compound & case & theory & remark & result \\
\hline
AlAs (F-43m) with Ge on 6.25% of the As sites (1.4×10²¹ cm⁻³) & periodic array of neutral dopants, at the undoped r2SCAN lattice, no spin-orbit coupling & TASK on r2SCAN geometries & not checked against measurements & Fermi level below the valence band edge (undoped host with as many holes in rigid bands) 0.232 eV; density of states at the Fermi level (undoped host with as many holes in rigid bands) 8.8e+21 per eV per cm³ \\
P-4m2 phase of InAlP₂ with cadmium substituted for 6.25% of its aluminum atoms (6.8×10²⁰ dopants per cm³) & ordered alloy, periodic dopants in charge state q = 0, undoped lattice parameters from r2SCAN, w/o SOC & LAK on r2SCAN geometries & not checked against measurements & Fermi level below the valence band edge (undoped host with as many holes in rigid bands) 0.201 eV; density of states at the Fermi level (undoped host with as many holes in rigid bands) 7e+21 per eV per cm³ \\
Ge-substituted BAs (F-43m, As-site dopant fraction 6.25%, dopant concentration 2.3×10²¹ cm⁻³) & neutral dopants arranged periodically, fixed undoped r2SCAN cell, without spin-orbit interaction & LAK on r2SCAN geometries & not checked against measurements & Fermi level below the valence band edge (undoped host with as many holes in jellium) 0.587 eV \\
N-substituted ZnSe (F-43m, Se-site dopant fraction 6.25%, dopant concentration 1.4×10²¹ cm⁻³) & neutral dopants arranged periodically, fixed undoped r2SCAN cell, without spin-orbit interaction & TASK on r2SCAN geometries & not checked against measurements & Fermi level below the valence band edge (undoped host with as many holes in jellium) 0.226 eV \\
Zn-substituted AlP (F-43m, Al-site dopant fraction 6.25%, dopant concentration 1.5×10²¹ cm⁻³) & neutral dopants arranged periodically, fixed undoped r2SCAN cell, without spin-orbit interaction & TASK on r2SCAN geometries & not checked against measurements & Fermi level below the valence band edge (undoped host with as many holes in rigid bands) 0.213 eV; density of states at the Fermi level (undoped host with as many holes in rigid bands) 1.1e+22 per eV per cm³ \\
Te-site-doped ZnTe (F-43m) with 5.6×10²⁰ Sb atoms per cm³ (3.12% of that sublattice) & ordered neutral dopants, r2SCAN+rVV10 lattice parameters of the pristine host, spin-orbit coupling neglected & TASK on r2SCAN geometries & not checked against measurements & Fermi level below the valence band edge (undoped host with as many holes in jellium) 0.164 eV \\
InAlP2 (P-4m2) with Mg on 12.5% of the Al sites (1.4×10²¹ cm⁻³) & ordered alloy, periodic array of neutral dopants, at the undoped r2SCAN lattice, no spin-orbit coupling & TASK on r2SCAN geometries & not checked against measurements & Fermi level below the valence band edge (undoped host with as many holes in jellium) 0.303 eV \\
Zn-substituted BAs (F-43m, B-site dopant fraction 6.25%, dopant concentration 2.3×10²¹ cm⁻³) & neutral dopants arranged periodically, fixed undoped r2SCAN cell, without spin-orbit interaction & DFT (r2SCAN) & not checked against measurements & Fermi level below the valence band edge (undoped host with as many holes in jellium) 0.593 eV \\
hexagonal MoS₂ (2H, P63/mmc) with 12.5% Ti occupancy of the Mo site (2.3×10²¹ Ti atoms/cm³) & neutral dopants periodically arranged in the layered bulk, cell fixed to the undoped r2SCAN+rVV10 one, spin-orbit interaction omitted & r2SCAN on r2SCAN+rVV10 geometries & not checked against measurements & Fermi level below the valence band edge (undoped host with as many holes in jellium) 0.872 eV \\
Al-site-doped AlSb (F-43m) with 2.7×10²⁰ Mg atoms per cm³ (1.56% of that sublattice) & ordered neutral dopants, r2SCAN+rVV10 lattice parameters of the pristine host, spin-orbit coupling neglected & DFT (r2SCAN) & not checked against measurements & Fermi level below the valence band edge (undoped host with as many holes in rigid bands) 0.110 eV; density of states at the Fermi level (undoped host with as many holes in rigid bands) 3.7e+21 per eV per cm³ \\
2H-stacked WS₂ (P63/mmc) in which nitrogen substitutes for 1% of the sulfur atoms (impurity density 3.7×10²⁰ cm⁻³) & neutral dopants periodically arranged in the layered bulk, cell fixed to the undoped r2SCAN+rVV10 one, spin-orbit interaction omitted & LAK on r2SCAN+rVV10 geometries & not checked against measurements & Fermi level below the valence band edge (undoped host with as many holes in jellium) 0.277 eV \\
AlAs (F-43m) with Cd on 6.25% of the Al sites (1.4×10²¹ cm⁻³) & periodic array of neutral dopants, at the undoped r2SCAN lattice, no spin-orbit coupling & HSE06 on r2SCAN geometries & not checked against measurements & Fermi level below the valence band edge (undoped host with as many holes in rigid bands) 0.238 eV; density of states at the Fermi level (undoped host with as many holes in rigid bands) 8.6e+21 per eV per cm³ \\